First-principles data

LaOBr(001) (P4/nmm) on top of Pb₂ZrTiO₆(110) (I4mm) [perovskite (100)]; r²SCAN+rVV10 with HSE06 band edges; barrier height for holes going from the film to the substrate: -2.53 eV
ZnSe(110) (F-43m) on top of ScAlN₂(110) (Pmc2₁) [wurtzite (10-10)]; r²SCAN+rVV10 with HSE06 band edges; barrier height for holes going from the film to the substrate: 0.907 eV; barrier height for electrons going from the substrate to the film: -0.962 eV
AlF₃(01-12) (R-3c) on top of AlN(10-10) (P6₃mc); r²SCAN+rVV10 with HSE06 band edges; barrier height for holes going from the film to the substrate: -4.44 eV; barrier height for electrons going from the substrate to the film: 0.661 eV
Rb₂PtCl₆(111) (Fm-3m) on top of Ge(111) (Fd-3m); r²SCAN+rVV10 with HSE06 band edges; barrier height for holes going from the film to the substrate: -2.05 eV; barrier height for electrons going from the substrate to the film: 0.289 eV
Gd₂O₃(110) (Ia-3) on top of SiGe(110) (F-43m); r²SCAN+rVV10 with HSE06 band edges (remark: 4f levels left out); barrier height for holes going from the film to the substrate: -3.89 eV; barrier height for electrons going from the substrate to the film: 0.489 eV
Fm-3m CaF2(111) on P63/mmc WS2(0001); r²SCAN+rVV10 with HSE06 band edges; barrier height for holes going from the film to the substrate: -4.46 eV; barrier height for electrons going from the substrate to the film: 3.53 eV
Fm-3m NaCl(100) on R-3m CsICl2(12-32); r²SCAN+rVV10 with HSE06 band edges; barrier height for holes going from the film to the substrate: -1.07 eV; barrier height for electrons going from the substrate to the film: 2.41 eV
CaO₂H₂(0001) (P-3m1) on top of BaPdS₂(110) (Cmcm); r²SCAN+rVV10 with HSE06 band edges; barrier height for holes going from the film to the substrate: -2.96 eV; barrier height for electrons going from the substrate to the film: 1.98 eV
P4/nmm BaZrN2(001) on P4/nmm BaHfN2(001); r²SCAN+rVV10 with HSE06 band edges; barrier height for holes going from the film to the substrate: -0.0329 eV; barrier height for electrons going from the substrate to the film: -0.192 eV
NaCl(100) (Fm-3m) on top of Sr₂Nb₂O₇(010) (Cmc2₁); r²SCAN+rVV10 with HSE06 band edges; barrier height for holes going from the film to the substrate: 0.293 eV; barrier height for electrons going from the substrate to the film: 2.93 eV
BN(0001) (P6₃/mmc) on top of PbTe(100) (Fm-3m); r²SCAN+rVV10 with HSE06 band edges; barrier height for holes going from the film to the substrate: -2.43 eV; barrier height for electrons going from the substrate to the film: 2.70 eV
Cmcm CaSO4(100) on R-3m RbHoO2(0001); r²SCAN+rVV10 with HSE06 band edges (remark: 4f levels left out); barrier height for holes going from the film to the substrate: -6.74 eV; barrier height for electrons going from the substrate to the film: -3.58 eV
I-42d ZnCN2(110) on Pca21 CoAsS(120); r²SCAN+rVV10 with HSE06 band edges; barrier height for holes going from the film to the substrate: -0.826 eV; barrier height for electrons going from the substrate to the film: 2.31 eV
Si(100) (Fd-3m) on top of CaCN₂(01-12) (R-3m); r²SCAN+rVV10 with HSE06 band edges; barrier height for holes going from the film to the substrate: 2.56 eV; barrier height for electrons going from the substrate to the film: -1.18 eV
P-3m1 MgCl2(0001) on F-43m InAs(110); r²SCAN+rVV10 with HSE06 band edges; barrier height for holes going from the film to the substrate: -3.90 eV; barrier height for electrons going from the substrate to the film: 2.82 eV
KLaO₂(10-14) (R-3m) on top of CsPbF₃(100) (Pm-3m); r²SCAN+rVV10 with HSE06 band edges; barrier height for holes going from the film to the substrate: -0.391 eV; barrier height for electrons going from the substrate to the film: 1.98 eV
AgScO₂(0001) (R-3m) on top of AgGaTe₂(103) (I-42d); r²SCAN+rVV10 with HSE06 band edges; barrier height for holes going from the film to the substrate: -1.20 eV; barrier height for electrons going from the substrate to the film: 1.26 eV
TlInTe₂(110) (I4/mcm) on top of KInTe₂(110) (I4/mcm), lattice match 2; r²SCAN+rVV10 with HSE06 band edges; barrier height for holes going from the film to the substrate: 0.589 eV; barrier height for electrons going from the substrate to the film: -0.108 eV
CdF₂(110) (Fm-3m) on top of Ca₃WO₆(010) (P2₁/c), lattice match 2; r²SCAN+rVV10 with HSE06 band edges; barrier height for holes going from the film to the substrate: -2.55 eV; barrier height for electrons going from the substrate to the film: -1.94 eV
Si₃Ge(110) (P-4m2) [diamond structure (100)] on top of SrSnO₃(010) (Pnma); r²SCAN+rVV10 with HSE06 band edges; barrier height for holes going from the film to the substrate: 2.84 eV; barrier height for electrons going from the substrate to the film: 0.0945 eV
NaCl(100) (Fm-3m) on top of GeSe(001) (Pnma), lattice match 3; r²SCAN+rVV10 with HSE06 band edges; barrier height for holes going from the film to the substrate: -2.81 eV; barrier height for electrons going from the substrate to the film: 2.55 eV
MgF₂(110) (P4₂/mnm) on top of PtO₂(110) (Pnnm); r²SCAN+rVV10 with HSE06 band edges; barrier height for holes going from the film to the substrate: -3.40 eV; barrier height for electrons going from the substrate to the film: 4.12 eV
Li₂O(111) (Fm-3m) on top of K₃P(0001) (P6₃/mmc); r²SCAN+rVV10 with HSE06 band edges; barrier height for holes going from the film to the substrate: -2.42 eV; barrier height for electrons going from the substrate to the film: 3.37 eV
P4/nmm BaHCl(001) on P4/nmm BaHBr(001); r²SCAN+rVV10 with HSE06 band edges; barrier height for holes going from the film to the substrate: -0.514 eV; barrier height for electrons going from the substrate to the film: -0.160 eV
SrS(100) (Fm-3m) on top of PbS(100) (Fm-3m), lattice match 2; r²SCAN+rVV10 with HSE06 band edges; barrier height for holes going from the film to the substrate: -1.21 eV; barrier height for electrons going from the substrate to the film: 1.76 eV
Fm-3m LiI(100) on P-4m2 AlInP2(100) [zincblende (110)]; r²SCAN+rVV10 with HSE06 band edges; barrier height for holes going from the film to the substrate: -1.15 eV; barrier height for electrons going from the substrate to the film: 1.63 eV
CuAlO₂(10-10) (P6₃/mmc) on top of WS₂(0001) (P6₃/mmc); r²SCAN+rVV10 with HSE06 band edges; barrier height for holes going from the film to the substrate: -1.04 eV; barrier height for electrons going from the substrate to the film: 0.954 eV
F-43m LiZnN(100) on Fm-3m YN(100); r²SCAN+rVV10 with HSE06 band edges; barrier height for holes going from the film to the substrate: -0.0614 eV; barrier height for electrons going from the substrate to the film: 0.773 eV
P42/mnm MgF2(101) on Fm-3m Mg2Sn(111); r²SCAN+rVV10 with HSE06 band edges; barrier height for holes going from the film to the substrate: -7.96 eV; barrier height for electrons going from the substrate to the film: 1.63 eV
K₂S(111) (Fm-3m) on top of Na₂Te(111) (Fm-3m); r²SCAN+rVV10 with HSE06 band edges; barrier height for holes going from the film to the substrate: -0.0712 eV; barrier height for electrons going from the substrate to the film: 0.564 eV
Sr₃Sn₂O₇(100) (Cmcm) on top of ScF₃(100) (Pm-3m); r²SCAN+rVV10 with HSE06 band edges; barrier height for holes going from the film to the substrate: 2.71 eV; barrier height for electrons going from the substrate to the film: -1.96 eV
BaF₂(110) (Fm-3m) on top of Xe(110) (Fm-3m), lattice match 2; r²SCAN+rVV10 with HSE06 band edges; barrier height for holes going from the film to the substrate: -0.419 eV; barrier height for electrons going from the substrate to the film: 1.45 eV